Calculated properties

NaCaSi2 [Cmcm] / r2SCAN / magnetic moment per atom 0.0 μ_B/atom
Ga2(HPO3)3 [P63/m] / r2SCAN / magnetic moment per atom 0.0 μ_B/atom